According to DFT-PBEsol, Zn2In3MnS8 [R-3m] has a mean atomic volume of 20 Å3/atom. At the LDA (VWN) level, Pu2Pt2Pb [P4/mbm] shows a density of electronic states g(E) within roughly 0.2 eV on either side of the Fermi level of 3.208 states/eV per atom, a spin polarization around the Fermi energy of 87.41 % and a largest local spin magnetic moment μ_spin of 4.779 Bohr magnetons. At the DFT-r2SCAN level, ordered GaP0.4As0.4Sb0.2 [R3m] shows a mean atomic volume of 23 Å3/atom. At the PBEsol+SOC level, YFeGe [P4/nmm] shows a density of electronic states g(E) within roughly 0.2 eV on either side of the Fermi level of 1.031 states/eV per atom. At the DFT-HSE06 level, Ni5GaAs [P4/mmm] shows a formation energy from the elements of -0.3 eV/atom. According to DFT-HSE06, Cs2KSbF6 [Fm-3m] has an onset of the high-absorption region (α ≥ 10/μm) of 5.437 eV, an optical reflectivity at a wavelength of 589 nm of 4.615 %, a refractive index at 589 nm of 1.547, an absorption index k at 589 nm of 0.000, a refractive index at 193 nm of 0.560 and an absorption index k at 193 nm of 0.624. According to DFT-PBEsol, Sr4CuAg3Zn2 [Cm] has a density of electronic states g(E) within roughly 0.2 eV on either side of the Fermi level of 0.513 states/eV per atom. According to r2SCAN+D3(BJ), CH7F5N6O2S [P-1] (1 GPa) (remark: without LO-TO splitting) has a highest optical phonon frequency at Γ of 3687 cm-1.